Task: estimate the r²SCAN+rVV10 result for tetragonal Hf0.5Zr0.5O2 in P42/nmc with Si at 6.25% of the cation sites and uncompensated O vacancies at 1.56% of the O sites (stress-free, one quasi-random Hf15Zr15Si2O63 cell) (remark: this method missed its lab check; the tetragonal cell is distorted, and is tetragonal only on average; the cell is held, and may deform if free).
Answer: mean static dielectric constant at fixed strain 61.0, lowest eigenvalue of the clamped static dielectric tensor 19.1, median principal value of the static relative permittivity tensor, constant strain 46.0 and maximum principal value of the clamped static dielectric tensor (constant strain) 117.8

Q: What does r²SCAN+rVV10 give for polar orthorhombic (Pca21) ZrO2 with Sr on 6.25% of the cation sites and compensating vacancies on 3.12% of the O sites, with the dopants filling adjacent cation planes in turn, normal to the polar phase's b axis (stress-free, Zr30Sr2O62 cell)?
A: The mean static dielectric constant at fixed strain is 25.1, the static relative permittivity εr along the long axis a at constant strain is 22.7, the εb at fixed strain (static) is 25.4 and the static dielectric constant along the polar c axis at fixed strain is 27.2.

Q: What does hybrid DFT (HSE06) give for Hf0.5Zr0.5O2 in the tetragonal P42/nmc structure with Gd replacing 18.8% of the cations, charge-balanced by vacancies on 4.69% of the O sites (stress-free, one quasi-random Hf13Zr13Gd6O61 cell) (remark: the same calculation in r2SCAN+rVV10 missed its lab check; the tetragonal cell is distorted, and is tetragonal only on average; nearer to cubic than to tetragonal)?
A: The mean static dielectric constant at fixed strain is 29.3, the lowest eigenvalue of the clamped static dielectric tensor is 26.3, the median principal value of the static relative permittivity tensor, constant strain is 28.6 and the maximum principal value of the clamped static dielectric tensor (constant strain) is 33.1.

Task: estimate the r²SCAN+rVV10 result for tetragonal (P42/nmc) Hf0.5Zr0.5O2 with Be on 3.12% of the cation sites and compensating vacancies on 1.56% of the O sites (clamped to the polar phase's (001) plane at +2% biaxial strain, in its own lowest orientation, one quasi-random Zr16Hf15BeO63 cell) (remark: this method missed its lab check; the tetragonal cell is distorted, and is tetragonal only on average; functionals disagree widely).
Answer: mean static dielectric constant at fixed strain 34.3, strain-clamped static relative permittivity normal to the film, fourfold axis perpendicular to the film normal 38.4, lowest eigenvalue of the clamped static dielectric tensor 19.4, median principal value of the static relative permittivity tensor, constant strain 34.5 and maximum principal value of the clamped static dielectric tensor (constant strain) 49.0

Task: estimate the DFT (LDA) result for vacancy-compensated Be-doped Pca2₁ ZrO2, Be on 6.25% of cation sites and vacancies on 3.12% of O sites (stress-free, one quasi-random Zr30Be2O62 cell).
Answer: mean static dielectric constant at fixed strain 22.8, static relative permittivity εr along the long axis a at constant strain 20.1, εb at fixed strain (static) 24.2 and static dielectric constant along the polar c axis at fixed strain 24.2

Q: What does DFT (PBEsol) give for rutile TiO2 with 1 Al for Ti and 1 interstitial Li in 16 formula units (lowest arrangement found, stress-free, space group Cm, the ideal rutile cell's axes a ≤ b, single domain at 0 K and fixed strain) (remark: the same calculation in r2SCAN+rVV10 missed its lab check; the rutile cell can't hold a distortion that may lower it; undoped rutile TiO2 comes out much too soft)?
A: The mean static relative permittivity is 121, the zero-frequency relative permittivity along a is 89.5, the static permittivity in the b direction is 95.1 and the static permittivity εc is 180.

Q: What does r²SCAN+rVV10 give for vacancy-compensated Ga-doped Pca2₁ ZrO2, Ga on 6.25% of cation sites and vacancies on 1.56% of O sites ((001) film at -1% biaxial strain, one quasi-random Zr30Ga2O63 cell) (remark: not checked against measurements)?
A: The mean static dielectric constant at fixed strain is 27.3, the κ along the surface normal of the film (static, fixed strain) is 34.9, the one third of the trace of the optical dielectric tensor is 4.99, the static relative permittivity εr along the long axis a at constant strain is 20.8, the εb at fixed strain (static) is 26.1 and the static dielectric constant along the polar c axis at fixed strain is 34.9.

Task: estimate the hybrid DFT (HSE06) result for HfO2:Y,P (9.38 and 9.38 cat%, respectively) in the monoclinic P21/c phase (stress-free, one quasi-random Hf26Y3P3O64 cell).
Answer: mean static dielectric constant at fixed strain 17.7, lowest eigenvalue of the clamped static dielectric tensor 14.4, median principal value of the static relative permittivity tensor, constant strain 15.6 and maximum principal value of the clamped static dielectric tensor (constant strain) 23.1